Simulation summary

OH adsorbed on TiN(111) with a full monolayer of O at the next N lattice sites and 1/3 ML H bonded to the O (coverage 1.08 per nm², intact) was studied in RPBE (remark: an idealized termination; at best metastable, as a reacted form is lower in r2SCAN+rVV10; a bond of the surface opens), where its d$_{min}$(O_ads-Ti_surf) equals 1.84 Å.